{"compound": "GaAlPSb", "space_group": "No. 160", "method": "PBE", "lowest Γ-point phonon frequency excluding acoustic modes (imaginary reported as negative) [cm^-1]": 70.85}
{"compound": "Bi4S3Te3", "space_group": "R3m", "method": "LDA", "remark": "doubtful: it includes the strain energy of another functional's geometry", "E_form [eV/atom]": -0.37}
{"compound": "GeSiO4", "space_group": "Pmn21", "system": "+3% shear strain between [001] and [100]", "method": "PBE+D3", "computed minimum direct band gap [eV]": 2.780}
{"compound": "Mg₂GeSiO₆", "space_group": "No. 146", "method": "PBE", "directionally averaged hole effective mass (harmonic mean) [m_0]": 2.210}
{"compound": "CaHgCl3", "space_group": "R3c", "method": "r²SCAN", "density of states within about 0.2 eV of the Fermi energy [states/eV per atom]": 0.611}
{"compound": "Sn₄C₃Ge", "space_group": "No. 215", "method": "LDA", "E_form [eV/atom]": 0.86}
{"compound": "B₅P₃Sb₂", "space_group": "No. 160", "method": "PBEsol", "volume [Å³ per atom]": 14.0}
{"compound": "In₄AlP₄As", "space_group": "No. 44", "method": "PBE+D3(BJ)", "electron band mass [m_0]": 0.07}
{"compound": "RbPbI2Br", "space_group": "P4/mmm", "method": "LDA", "directionally averaged hole effective mass (harmonic mean) [m_0]": 0.150}
{"compound": "W₃Mo", "space_group": "No. 10", "method": "rev-vdW-DF2", "density of states within about 0.2 eV of the Fermi energy [states/eV per atom]": 0.502}
{"compound": "Fe₇Mo", "space_group": "No. 229", "method": "MACE-MPA-0 (machine-learned potential)", "incompressibility [GPa]": 192}
{"compound": "Mg₂YB₆", "space_group": "No. 65", "method": "revTPSS", "density of states within about 0.2 eV of the Fermi energy [states/eV per atom]": 0.188}
{"compound": "InGaTe2", "system": "sheet", "method": "r²SCAN", "remark": "doubtful", "IP [eV]": 5.53}
{"compound": "hafnium titanate", "space_group": "No. 5", "system": "under biaxial strain of +2% in the (001) plane", "method": "optB88-vdW", "volume [Å³ per atom]": 13.2}
{"compound": "Al₄Te₂SeS", "space_group": "No. 156", "system": "in the unit cell of Ga₄Te₂SeS", "method": "PBE+D3(BJ)", "avg. NN distance rNN [angstrom]": 2.520, "mean distance d_avg of the 4 nearest atoms from the Al site [angstrom]": 2.543}
{"compound": "TaWSe₂Te₂", "space_group": "No. 187", "system": "-3% axial strain in the [1-100] direction", "method": "optB88-vdW", "density of states within about 0.2 eV of the Fermi energy [states/eV per atom]": 0.538, "strain energy per atom [meV/atom]": 9.277, "σ (uniaxial, tension positive) [GPa]": -4.004}
{"compound": "La₃Ti₂FeO₉", "space_group": "No. 123", "system": "at 16 GPa", "method": "PBE", "density of states within about 0.4 eV of the Fermi energy [states/eV per atom]": 0.315}
{"compound": "KScZr₂O₆", "space_group": "No. 25", "system": "at 12 GPa", "method": "r²SCAN", "electron band mass [m_0]": 0.84}
{"compound": "MgAl₂S₂Se₂", "space_group": "No. 166", "system": "under biaxial strain of -1.6% in the (0001) plane", "method": "PBE+D3(BJ)", "remark": "without LO-TO splitting", "highest optical phonon frequency at Γ [cm^-1]": 583}
{"compound": "InGaAsSb", "space_group": "No. 156", "system": "under biaxial strain of -3.6% in the (0001) plane", "method": "r²SCAN", "density of states within about 0.2 eV of the Fermi energy [states/eV per atom]": 0.116}
{"compound": "RhCuAl₂", "space_group": "No. 99", "method": "PET-OMat-S (machine-learned potential)", "E_form [eV/atom]": -0.50}
{"compound": "Al₄AsPSb₂", "space_group": "No. 1", "method": "HSE06@PBE", "computed band gap Eg [eV]": 1.40}
{"compound": "KSe₄Cl", "space_group": "No. 216", "system": "at 4.5 GPa", "method": "PBE", "volume [Å³ per atom]": 34.8}
{"compound": "tetragonal tungsten disilicide", "method": "r²SCAN", "lowest Γ-point phonon frequency excluding acoustic modes (imaginary reported as negative) [cm^-1]": 265.2}